Computed values

With dielectric-dependent range-separated hybrid r2SCAN, we obtain for Ru on W's site beside an adatom of H in free-standing monolayer 2H-WS2 a stable charge state at midgap Fermi level of 0.00 e, a q_max (stable charge states) of 1 e and a lowest thermodynamically stable charge state of -1 e.

Calculations on a nitrogen–aluminum divacancy (Vac_N–Vac_Al) in wurtzite aluminum nitride (net spin 1 μB at charge +1 and 0 μB at charge 0, in a metastable form at charge 0) with DFT-r2SCAN (remark: such values missed their lab check) yield a photoluminescence linewidth at 0 K for recombination of a conduction-band electron with the defect in charge state +1 of 0.54 eV and an emission FWHM at 0 K for hole capture in charge state 0 of 0.41 eV.

Calculations on vacancy-mediated migration of Sc in tantalum hemicarbide (P-3m1) (on Ta's site, paired with a vacancy of Ta, rich limits set by the pure elements or spontaneous vacancies, ignoring other compounds) with optB86b-vdW on r2SCAN geometries (remark: the same calculation in r2SCAN missed its lab check; diffusion in real samples may be far faster) yield an Ea for diffusion, equilibrium cv, Ta-rich of 8.45 eV and an Ea for diffusion, equilibrium cv, C-rich of 7.46 eV.

Calculations on an additional nickel atom in the amorphous Ta2O5 matrix (charge +1, Fermi level at mid-gap, mean over cells' lowest sites) with PBEsol on r2SCAN geometries (remark: not checked against measurements; a learned potential made the glass) yield a solution energy with bulk nickel as the reference state of 0.81 eV and a solution energy relative to a free nickel atom of -4.65 eV.

Calculations on Sr on Hf's site next to W on Hf's site in monoclinic HfO2 (P21/c) (charge +1, spin 1/2, about C1 symmetry, nucleus: Hf with 7 O at 2.04 to 2.27 Å, 3.89 Å from the atom with the most spin) with DD-PBE0 on HSE06 geometries (remark: this charge is never the stable one) yield a site spin magnetisation (Voronoi-cell integration) of 0.006 electrons.

Calculations on a C atom (bonded to 2 H and 2 C) of intact adsorbed Si(nPr)(OMe)3 on hydroxyl-covered anatase TiO2(001) with a terminal OH density of 4.7 × 10¹⁴ cm⁻² (coverage 0.78 per nm²) with HSE06 ΔSCF on r2SCAN+rVV10 geometries (remark: its lab check passed, but had no case like this; the real surface's full reconstruction is left out) yield a C 1s binding energy (referenced to the vacuum level of the adsorbate-free surface, calibrated to one measured line) of 290.08 eV.

Calculations on an O atom (bonded to 2 In and 2 Zn; 3.55 Å from the defect) at an O vacancy with one H 2.1 Å away (charge -1; as H on metal; the missing O was bonded to 3 In and 1 Zn; the metals nearest to the vacant site are Zn at 1.7 Å, In at 1.7 Å, In at 2.1 Å, In at 2.6 Å and Zn at 3.6 Å) in a-InGaZnO (In:Ga:Zn = 2:1:2) with DFT-r2SCAN (remark: not checked against measurements; a learned potential made the glass; it may ionize in a larger cell; metals trap two of the electrons, and in HSE06 such forms are almost never as stable as charge +1; without the cell's charged background, about 0.2 eV higher per unit of positive charge; with the core hole its sign may differ) yield an initial-state O 1s core-level binding energy shift relative to the O average in the defect-free film of 0.11 eV and an O 1s binding energy shift in the initial-state approximation, relative to the same atom without the defect of -0.13 eV.

With r2SCAN ΔSCF on HSE06 geometries, we obtain for an O atom (bonded to 3 Ga at 1.88 to 1.98 Å; 2.3 Å from the defect's centre; 4.1 Å into the amorphous InGaZnO4 from the interface) at N on O's site with added H (charge +5; spin moment 1 μB; 3.7 Å into the amorphous InGaZnO4 from the interface) in a stack of all-amorphous Al2O3-on-InGaZnO4 stack (remark: atoms' shifts narrowly missed their lab check; one small model of the interface; the mean of any spin-split line; includes a wider rearrangement of the stack; an unsure alignment; atoms move off their sites) an O 1s CLS vs. the same atom with the defect absent of 1.20 eV.

Calculations on a Zn atom (bonded to 4 O; 2.91 Å from the defect) at interstitial H (charge -1; as H on metal; nearest metals In at 1.8 Å, Zn at 2.7 Å, In at 2.8 Å, Zn at 2.9 Å and Zn at 2.9 Å) in amorphous In-Zn oxide (In:Zn = 1:5) with DFT-r2SCAN (remark: not checked against measurements; a learned potential made the glass; usually not the lowest form at this charge; includes a lasting rearrangement of the glass; without the cell's charged background, about 0.2 eV higher per unit of positive charge; with the core hole its sign may differ) yield an initial-state Zn 1s core-level binding energy shift relative to the Zn average in the defect-free film of -0.09 eV and a Zn 1s binding energy shift in the initial-state approximation, relative to the same atom without the defect of -0.06 eV.

With rev-vdW-DF2//r2SCAN+rVV10, we obtain for a neutral N atom on Si's site in (111) face of silicon capped with hydrogen atoms (1.15 nm² cell) (remark: r2SCAN+rVV10 missed its lab check) a segregation energy from the eighth atomic layer to the top atomic layer, with that site's H gone to the gas as ½ H2 (negative if favourable) of -1.09 eV.

Calculations on the band of the bend of OH bonded to Si (the higher in wavenumber of 2 such; one mode per cell) at the reacting site after the step O-Hf(C5H5)(OH)2* + H2O → O-Hf(OH)3* + CpH (earlier: HfCp(NMe2)3 binds at O-H and loses NMe2 as HNMe2, then H2O replaces the grafted group's NMe2 with OH, releasing HNMe2 (twice)) on Q³ α-cristobalite SiO2(101) surface (4.9 SiOH nm⁻²) (1.6 nm² cell) with r2SCAN+rVV10 (remark: such values missed their lab check in r2SCAN+rVV10; the product may have lower forms) yield a harmonic frequency of 1119 cm-1 and a harmonic wavenumber with deuterium substituted for hydrogen of 826 cm-1.

With r2SCAN molecular dynamics, we obtain for a lattice N atom given an initial recoil energy in boron nitride (hexagonal BN structure, bonded to 3 B, 192-atom cell at 0 K, at r2SCAN+rVV10's lattice, kicked along [0.16 -1 0.84 0.47], 60° from pointing at a bonded neighbour, on a line that passes 1.0 Å from the N atom 4.2 Å ahead) (remark: not checked against measurements; from the kinematics of one head-on collision with a free atom) a minimum incident Xe ion energy to transfer the threshold displacement energy (any surviving defect) of 68.0 eV and a minimum incident electron energy to transfer the threshold displacement energy (any surviving defect) of 134 keV.